Simulation summary

RPBE on r2SCAN geometries gives a Mn_V center in VN (P-6m2, no. 187) a μ(Mn) of 1.07 Bohr magnetons.
optB86b-vdW on r2SCAN geometries gives a Mn_Ta center in Ta5N6 (P6_3/mcm, no. 193) (lowest-energy inequivalent site) (remark: a structure wasn't relaxed in its final electronic state) a μ(Mn) of 3.76 Bohr magnetons.
RPBE on r2SCAN geometries gives migration of the manganese interstitial in Ta2AlC (P6_3/mmc, no. 194) a μ(Mn) in the lowest-energy state of 2.03 Bohr magnetons.
optB86b-vdW on r2SCAN geometries predicts that Mn migration by the vacancy mechanism in Ti3SiC2 (P63/mmc) (on Si's site, paired with a vacancy of Si) has a μ(Mn) in the lowest-energy state of 2.74 Bohr magnetons.
RPBE on r2SCAN geometries predicts that Mn migration by the interstitial mechanism in TiSi (Pnma) (axes b < c < a) has a local magnetic moment on Mn in the transition state of 0 Bohr magnetons.
PBEsol on r2SCAN geometries predicts that manganese diffusion via vacancies in Os (P6_3/mmc, no. 194) (Os-site substitutional–vacancy pair, vacancy also on the Os site) has a μ(Mn) in the lowest-energy state of 1.61 Bohr magnetons.
r2SCAN meta-GGA predicts that the Mn–Mn solute pair (both atoms on Ir lattice sites) in Ir (Fm-3m, no. 225) (spin-up/spin-down pair at r = 2.73 Å, sites 2.72 Å apart in the undistorted lattice, 4 matrix atoms neighbouring both, periodic cell of 108 sites) has a μ(Mn) of 3.55 Bohr magnetons.
optB86b-vdW on r2SCAN geometries predicts that manganese diffusion via vacancies in Ti2AlN (P6_3/mmc, no. 194) (Al-site substitutional–vacancy pair, vacancy also on the Al site) has a local magnetic moment on Mn in the transition state of 3.14 Bohr magnetons.